formula & symmetry & functional & formation energy from the elements [eV/atom] \\
\hline
Zr4OsRu3Fe4Sn4 & P-43m & HSE06 & -0.28 \\